crystal & symmetry & method & result \\
\hline
Eu$_2$MgH$_6$ (europium magnesium hydride) & P-3m1 & r²SCAN & elastic constant C$_{11}$ 108 GPa; elastic constant C$_{12}$ 18.1 GPa; elastic constant C$_{13}$ 28.0 GPa; elastic constant C$_{33}$ 105 GPa; elastic constant C$_{44}$ 45.5 GPa; elastic constant C$_{14}$ -7.4 GPa \\
MnTa$_3$S$_6$ (manganese tantalum sulfide) & P6$_3$22 & r²SCAN & elastic constant C$_{11}$ 217 GPa; elastic constant C$_{12}$ 60.2 GPa; elastic constant C$_{13}$ 30.3 GPa; elastic constant C$_{33}$ 104 GPa; elastic constant C$_{44}$ 38.6 GPa \\
ScMo$_6$S$_8$ (scandium molybdenum sulfide) & P1 & r²SCAN & elastic constant C$_{11}$ 146 GPa; elastic constant C$_{12}$ 49.6 GPa; elastic constant C$_{13}$ 46.6 GPa; elastic constant C$_{22}$ 177 GPa; elastic constant C$_{23}$ 55.5 GPa; elastic constant C$_{33}$ 164 GPa \\
Fe-Ni compound FeNi$_5$ & Amm2 & r²SCAN & elastic constant C$_{44}$ 87.2 GPa; elastic constant C$_{55}$ 67.0 GPa; elastic constant C$_{66}$ 65.1 GPa \\